First-principles data

Crystal & Symmetry & Theory & Remark & Formation energy [eV atom⁻¹] \\
\hline
barium magnesium sulfide (BaMg$_{2}$S$_{3}$) & Immm & PBEsol & - & -1.69 \\
KCs$_{5}$H$_{4}$F$_{2}$ & C2/m & r²SCAN+D3(BJ)-ATM+SOC & - & -1.15 \\
UNI & P4/nmm & PET-OMat-S (machine-learned potential) & doubtful: it includes the strain energy of another functional's geometry & -1.42 \\
IrSnS4 & P2/m & r²SCAN+D3(BJ) & - & -0.54 \\
Nb$_{2}$ZrHfSe$_{6}$Te$_{2}$ & Pm & BEEF-vdW & - & -0.91 \\
LaPtGe2 & Cmcm & BLYP & doubtful: it includes the strain energy of another functional's geometry & -0.77 \\
La3Pt3InSn2 & Amm2 & BEEF-vdW & - & -1.04 \\
intermetallic Pt$_{2}$Ni$_{5}$ & C2/m & HSE06 & doubtful: it includes the strain energy of another functional's geometry & -0.23 \\
Ta3W2Mo & Cmmm & HSE06 & doubtful: it includes the strain energy of another functional's geometry & -0.13 \\
Cd6ZnSe3Te4 & Cm & PBEsol & - & -0.46 \\
Pt5Te & C2/m & r²SCAN & - & 0.07 \\
Si$_{2}$As$_{2}$O & Cmc2$_{1}$ & LDA & - & -0.77 \\